Y2Cd3Si2 in C2/m, on the lattice of Y2Al3Si2 by PET-OMat-S (machine-learned potential) -> Hill-averaged shear modulus G_H 55.38 GPa, Hill-averaged Young's modulus 144.4 GPa, ν_H 0.304, longitudinal acoustic velocity (polycrystalline average) 5.271 km/s, transverse acoustic velocity v_T in polycrystalline form 2.799 km/s, Debye temperature from elastic constants 347.9 K
RuAl2 in I4/mmm by SCAN -> formation energy -0.83 eV per atom
Sr2YScPd4Zn4 in C2/m by PET-OMat-S (machine-learned potential) -> Hill-averaged shear modulus G_H 20.07 GPa, Hill-averaged Young's modulus 53.92 GPa, ν_H 0.343, longitudinal acoustic velocity (polycrystalline average) 3.656 km/s, transverse acoustic velocity v_T in polycrystalline form 1.786 km/s, Debye temperature from elastic constants 213.5 K
Al1 C2 Ru1 Zr4 in P-6m2, #187 by DFT (PBEsol) -> formation energy -0.60 eV per atom
InGa6Sb5As2 in R3m, +3% biaxial strain in the (0001) plane by SOGGA -> density of states within about 0.4 eV of the Fermi energy 0.078 states/eV per atom
Ag1 Au3 Hg10 Mg2 in Cm, #8 by DFT (r2SCAN) -> formation energy -0.06 eV per atom
Ga2Mg5Bi in I4/mmm, +0.8% biaxial strain in the (001) plane by DFT (r2SCAN) -> volume per atom 21.7 Å³/atom
Cs1 I1 O6 Pd1 in P312, #149 by TASK (remark: doubtful) -> direction-averaged hole mass m_h (harmonic mean) 4.226 m0
α-tetrathiafulvalene (C6H4S4) in P21/c, #14, under an applied pressure of 4 GPa by rVV10 (remark: without LO-TO splitting) -> highest optical phonon frequency at Γ 3169 1/cm
C12Cl8N4O2 in C2/m by r2SCAN+D3(BJ) -> formation energy 0.00 eV per atom
Mo5 Nb1 W4 in P4/mmm, #123, [001] axis strained uniaxially by +2% by SCAN+rVV10 -> density of states within about 0.2 eV of the Fermi energy 0.572 states/eV per atom
Ge2 Ir2 Mg1 in Pmmn, #59 by DFT (r2SCAN) -> formation energy -0.37 eV per atom
Al10 As2 Ga1 In1 N10 in P1, #1, [100] axis strained uniaxially by +2% by MACE-MPA-0 (machine-learned potential) -> ΔE vs. the undeformed cell 2.602 meV/atom, stress along the uniaxial loading direction (positive for tension) 3.311 GPa
Sn2PtS3Se3 in P3m1, +1.6% biaxial strain in the (0001) plane, other dimensions held by MACE-MPA-0+D3(BJ) (machine-learned potential) -> ΔE vs. the undeformed cell 6.025 meV/atom, mean in-plane stress (negative in compression) 2.555 GPa
MnAg3 in P4/mmm, +2.4% shear strain between [110] and [001] by PET-OMat-S (machine-learned potential) -> ΔE vs. the undeformed cell 1.314 meV/atom, shearing stress 1.002 GPa
In6 P1 Sb5 in Pmm2, #25 by PBE0 (remark: doubtful) -> calculated VBM–CBM gap 0.63 eV
Pt7Ni5 in Pmm2 by DFT (PBEsol) -> formation energy -0.04 eV per atom
Ge1 Mn1 Se4 in C2/m, #12, magnetic ordering: ferromagnetic by rVV10 -> formation energy -0.28 eV per atom
Al1 Ga1 N6 Y4 in C2/m, #12, in the unit cell of Y4GaScN6 by DFT (PBEsol) -> direction-averaged hole mass m_h (harmonic mean) 0.428 m0
MgCdCl2 in P63/mmc by optB86b-vdW -> calculated minimum direct energy gap 0.906 eV
Br4 Pb1 Rb2 in C2/m, #12 by PET-OMat-S (machine-learned potential) (remark: doubtful: it relaxed to a cell whose proportions differ from the given one's by over 8%) -> minimum optical phonon frequency ω_min at the Γ point (imaginary modes negative) 35.86 1/cm
Al4 As4 In3 Sb3 in R3m, #160 by DFT (PBEsol) -> calculated VBM–CBM gap 0.00 eV
Hg1 Pb3 Sn1 Te5 in R3m, #160 by PET-OMat-S (machine-learned potential) (remark: without LO-TO splitting) -> highest optical phonon frequency at Γ 121 1/cm
SrCuSn2Ge in I4mm by DFT (r2SCAN) -> density of states within about 0.2 eV of the Fermi energy 0.224 states/eV per atom
calcium-ferrite-type CaGa2O4 in Pnma by evGW0@r2SCAN -> calculated VBM–CBM gap 5.61 eV
Cd1 Cs4 Mg1 Sn2 in Cm, #8 by DFT (PBEsol) -> formation energy -0.20 eV per atom
Fe1 Mn1 in P-3m1, #164 by DFT (PBEsol) -> formation energy 0.03 eV per atom
Br5 Cl1 Cr1 Cs2 in I4mm, #107 by DFT (PBEsol) -> magnetization M 0.23 μB/atom
Al3 Mg2 Rh1 in R-3m, #166, under an applied pressure of 5 GPa by HSE03 -> density of states within about 0.2 eV of the Fermi energy 0.277 states/eV per atom
Ru4Au5 in I4/mmm by DFT (r2SCAN) -> volume per atom 15.8 Å³/atom
Cr1 Ge1 O3 in Pmma, #51, antiferromagnetic order between adjacent (100) planes by DFT (LDA) -> volume per atom 11.5 Å³/atom
C20H12F2N4O4 in C2/c, +1.5% biaxial strain in the (100) plane by MACE-MPA-0+D3(BJ) (machine-learned potential) (remark: doubtful: it relaxed to a cell whose proportions differ from the given one's by over 8%) -> volume per atom 10.5 Å³/atom